Calculated properties

Y3Si2 [P4/mbm, No. 127], on the lattice of Sc3Si2 by DFT (PBEsol) => density of states within about 0.2 eV of the Fermi energy 0.829 states/eV per atom
HfTaNi4Si4 [Cmmm, No. 65], at 15 GPa by DFT (PBEsol) => density of states within about 0.2 eV of the Fermi energy 0.534 states/eV per atom
LaNi2As2 [I4/mmm] by r2SCAN meta-GGA => density of states within about 0.2 eV of the Fermi energy 0.495 states/eV per atom
ScHfIr2 [I4/mmm, No. 139] by LAK => density of states within about 0.2 eV of the Fermi energy 0.358 states/eV per atom, Fermi-surface average of v_F 6.198 10⁵ m/s
Ga5As2Sb3 [R-3m, No. 166] by MVS => density of states within about 0.2 eV of the Fermi energy 0.421 states/eV per atom
ZrVCu [Imma, No. 74] by BEEF-vdW => density of states within about 0.2 eV of the Fermi energy 1.564 states/eV per atom
ScSi [Pnma, No. 62] by DFT (PBEsol) => density of states within about 0.2 eV of the Fermi energy 0.496 states/eV per atom, isotropic shear modulus μ (Hill approximation) 79.42 GPa, aggregate Young's modulus Y (VRH) 191.6 GPa, VRH Poisson's ratio 0.206, longitudinal sound velocity v_l (polycrystalline) 7.901 km/s, polycrystalline shear wave velocity 4.807 km/s
Co4Ti3Al [Im-3m] by DFT (PBEsol) => density of states within about 0.2 eV of the Fermi energy 0.867 states/eV per atom, spin polarisation near the Fermi level 24.49 %, isotropic shear modulus μ (Hill approximation) 73.67 GPa, aggregate Young's modulus Y (VRH) 195.1 GPa, C11 260.7 GPa, C12 147.0 GPa
AuPd2Sn [P4/mmm, No. 123], on the lattice of AuAg2Sn by N12 => density of states within about 0.2 eV of the Fermi energy 0.505 states/eV per atom, Fermi-surface average of v_F 5.305 10⁵ m/s, free-carrier plasma energy averaged over all directions 5.215 eV, in-plane Drude plasma frequency 4.750 eV, Drude plasma energy ħω_p along the c axis 6.038 eV, mean ρ_0 × λ over crystal directions 11.82 10⁻¹⁶ Ω m²
NiPtCu8 [P4/m] by HSE06 hybrid DFT (remark: doubtful) => density of states within about 0.2 eV of the Fermi energy 0.298 states/eV per atom
Ti5Pd [Cmmm], +3% uniaxial strain along [100] by HSE06 hybrid DFT => density of states within about 0.2 eV of the Fermi energy 0.910 states/eV per atom, strain energy E_s 5.272 meV/atom, tension-positive uniaxial stress 1.500 GPa
MgTiCuPt [F-43m] by r2SCAN+SOC => density of states within about 0.2 eV of the Fermi energy 0.724 states/eV per atom, Fermi-surface average of v_F 3.229 10⁵ m/s
Sn2Si3C4Ge [R3m, No. 160], at 6 GPa by optB88-vdW => density of states within about 0.2 eV of the Fermi energy 0.115 states/eV per atom
ZnTe [P6_3/mmc, No. 194] by DFT-LDA => density of states within about 0.2 eV of the Fermi energy 0.282 states/eV per atom, Fermi-surface average of v_F 5.841 10⁵ m/s
Cu2CrBr6 [R-3, No. 148], on the lattice of Cu2MoBr6 by HLE17 => density of states within about 0.2 eV of the Fermi energy 0.885 states/eV per atom, spin polarisation near the Fermi level 81.13 %, maximum local spin moment 3.452 Bohr magnetons
BaAlGaSn2 [I-4m2, No. 119], on the lattice of BaMgGaSn2 by DFT-LDA => density of states within about 0.2 eV of the Fermi energy 0.384 states/eV per atom
VMo [Cmmm, No. 65] by LAK => density of states within about 0.2 eV of the Fermi energy 0.946 states/eV per atom, Fermi-surface average of v_F 4.797 10⁵ m/s
Cu3AlS4 [I-42m, No. 121], +0.75% uniaxial strain along [001] by r2SCAN meta-GGA => density of states within about 0.2 eV of the Fermi energy 0.694 states/eV per atom, strain energy E_s 0.132 meV/atom, tension-positive uniaxial stress 0.397 GPa
Ti3NiRh2 [P4/mmm, No. 123] by DFT-LDA => density of states within about 0.2 eV of the Fermi energy 1.298 states/eV per atom
HfNbCu [P4/nmm, No. 129] by DFT-LDA => density of states within about 0.2 eV of the Fermi energy 0.830 states/eV per atom
ScAuZnIn [F-43m, No. 216] by HSE06 hybrid DFT => density of states within about 0.2 eV of the Fermi energy 0.283 states/eV per atom, Fermi-surface average of v_F 8.956 10⁵ m/s
Hf2RhAu3 [P4mm, No. 99], -1% uniaxial strain along [110] by HSE06 hybrid DFT => density of states within about 0.2 eV of the Fermi energy 0.350 states/eV per atom, strain energy E_s 1.494 meV/atom, tension-positive uniaxial stress -2.729 GPa
Nb3Sb [Pm-3n] by DFT (PBEsol) => density of states within about 0.2 eV of the Fermi energy 0.576 states/eV per atom, isotropic shear modulus μ (Hill approximation) 90.87 GPa, aggregate Young's modulus Y (VRH) 234.9 GPa, C11 340.5 GPa, C12 112.7 GPa, C44 78.11 GPa
RbCO3 [R-3c, No. 167], -3.6% biaxial strain in the (11-20) plane, other dimensions held by DFT (PBEsol) (remark: doubtful: the average over energy may be far from the value at the Fermi level itself, and can even change the other way) => density of states within about 0.2 eV of the Fermi energy 1.086 states/eV per atom